Q: What does PBEsol give for Al1 Ga2 In1 P4 [I4̄]?
A: The single-crystal elastic constant C13 is 59.98 GPa, the single-crystal elastic constant C33 is 119.2 GPa, the single-crystal elastic constant C44 is 58.01 GPa, the isotropic Poisson ratio (VRH) is 0.265, the theoretical Vickers hardness (Hv, empirical model) is 6.771 GPa and the longitudinal acoustic velocity (polycrystalline average) is 5.969 km/s.

Q: What does PBEsol give for LaYSbBi [R3m]?
A: The single-crystal elastic constant C13 is 46.15 GPa, the single-crystal elastic constant C33 is 83.23 GPa, the single-crystal elastic constant C44 is 49.13 GPa, the isotropic Poisson ratio (VRH) is 0.272, the longitudinal acoustic velocity (polycrystalline average) is 3.719 km/s and the vt (polycrystal) is 2.080 km/s.

Q: What does r²SCAN give for Li2 Nb2 S1 Se3 [P3m1]?
A: The single-crystal elastic constant C13 is 34.71 GPa, the single-crystal elastic constant C33 is 119.0 GPa, the single-crystal elastic constant C44 is 44.57 GPa, the isotropic Poisson ratio (VRH) is 0.217, the longitudinal acoustic velocity (polycrystalline average) is 5.144 km/s and the vt (polycrystal) is 3.092 km/s.

Q: What does HSE06 give for Ag1 Cu2 Zn1 [P4/mmm]?
A: The single-crystal elastic constant C13 is 95.99 GPa, the single-crystal elastic constant C33 is 131.6 GPa, the single-crystal elastic constant C44 is 61.62 GPa, the isotropic Poisson ratio (VRH) is 0.341, the longitudinal acoustic velocity (polycrystalline average) is 4.221 km/s and the vt (polycrystal) is 2.075 km/s.

Q: What does optB88-vdW give for Ga1 P1 Si1 [R3m]?
A: The single-crystal elastic constant C13 is 28.91 GPa, the single-crystal elastic constant C33 is 182.6 GPa, the single-crystal elastic constant C44 is 46.07 GPa, the isotropic Poisson ratio (VRH) is 0.214, the theoretical Vickers hardness (Hv, empirical model) is 8.267 GPa and the longitudinal acoustic velocity (polycrystalline average) is 6.637 km/s.

Q: What does PBEsol+D3(BJ) give for I2 S1 Sr2 [R3̄m]?
A: The single-crystal elastic constant C13 is 15.57 GPa, the single-crystal elastic constant C33 is 38.58 GPa, the single-crystal elastic constant C44 is 13.05 GPa and the isotropic Poisson ratio (VRH) is 0.262.

Task: estimate the PBEsol result for Al1 Co1 Rh1 [P3m1].
Answer: single-crystal elastic constant C13 98.48 GPa, single-crystal elastic constant C33 368.8 GPa, single-crystal elastic constant C44 86.53 GPa, maximum spin magnetic moment on a single atom 1.860 μB, isotropic Poisson ratio (VRH) 0.273 and longitudinal acoustic velocity (polycrystalline average) 6.213 km/s

Task: estimate the PBEsol result for Mn5FeCo4 [P4/mmm].
Answer: single-crystal elastic constant C13 183.5 GPa, single-crystal elastic constant C33 328.2 GPa, single-crystal elastic constant C44 154.3 GPa, maximum spin magnetic moment on a single atom 2.735 μB, isotropic Poisson ratio (VRH) 0.290 and longitudinal acoustic velocity (polycrystalline average) 6.687 km/s

Task: estimate the r²SCAN result for Ga1 Ta2 [I4/mmm].
Answer: single-crystal elastic constant C13 119.8 GPa, single-crystal elastic constant C33 336.1 GPa, single-crystal elastic constant C44 100.4 GPa and isotropic Poisson ratio (VRH) 0.315

Task: estimate the BEEF-vdW result for Se2 Ta1 [R3m] (at 6 GPa).
Answer: single-crystal elastic constant C13 30.27 GPa, single-crystal elastic constant C33 112.3 GPa, single-crystal elastic constant C44 24.90 GPa and isotropic Poisson ratio (VRH) 0.275

Measurements on AlAs (F-43m) find a Poisson's ratio of 0.27 and a longitudinal speed of sound of 5.7 km/s (approximate, derived from GaAs/AlAs superlattice line frequencies with elastic model, along growth axis, Raman folded acoustic phonons).
Task: estimate the PBEsol result for B8 AlAs.
Answer: single-crystal elastic constant C13 65.08 GPa, single-crystal elastic constant C33 148.8 GPa, single-crystal elastic constant C44 33.79 GPa, isotropic Poisson ratio (VRH) 0.317, longitudinal acoustic velocity (polycrystalline average) 5.492 km/s and vt (polycrystal) 2.842 km/s

Q: What does PBEsol give for MgRuCo2C [P4/mmm]?
A: The single-crystal elastic constant C13 is 105.4 GPa, the single-crystal elastic constant C33 is 521.2 GPa, the single-crystal elastic constant C44 is 93.41 GPa, the maximum spin magnetic moment on a single atom is 0.841 μB, the magnetocrystalline anisotropy energy (positive for an easy axis) is -0.085 meV per atom and the K_MCA (> 0 for an easy axis) is -1.205 MJ/m³.